formula & symmetry & system & method & remark & maximum atom-resolved spin moment [μB] \\
\hline
MgMn4O8 & C2 & - & HLE17 & - & 3.800 \\
Pr2O2Te & I4/mmm & - & HSE06 hybrid DFT & - & 1.871 \\
Ga$_{5}$InS$_{6}$ & P3m1 & Zn substituting for In, 1 in 4 & r2SCAN+D3(BJ) & - & 0.086 \\
Mg2CuAs2O8 & P-1 & (001) surface, 18.6 Å film & r2SCAN+D3(BJ)-ATM & - & 0.700 \\
InAl7As8 & Pmm2 & neutral As vacancy (site 5 of 6), 32-atom cell & r2SCAN+rVV10 & - & 0.089 \\
GdPdBi & - & (110) film, about 12 Å thick, with Ce for the outermost Gd & DFT (PBEsol) & - & 6.946 \\
EuCrO3 & Pnma & (100) surface, 8.1 Å film & HSE06 hybrid DFT & not the ground state & 6.100 \\
BiNiO$_{4}$ & I4$_{1}$md & (110) surface plane, 7.1 Å film & r2SCAN meta-GGA & - & 0.975 \\